Simulation summary

compound  case  method  remark  Bader charge of the reacting Ru atom at the transition state [e]  Bader charge of the reacting C atom at the transition state [e]  Bader charge of the reacting H atom at the transition state [e]
clean (0001) surface of ruthenium  reaction HfCpCl3 → C5H4Cl3Hf* + H* (by C-H scission; HfCpCl3 = trichloro(cyclopentadienyl)hafnium) at a full inhibitor layer of bis(dimethylamino)dimethylsilane (bound by SiMe2(NMe2)2 → SiC6H17N2* + ½ H2; 1.9 per nm²), 1.57 nm² cell  r²SCAN+rVV10  the inhibitors move aside, over an unknown barrier  0.07  -0.30  -0.03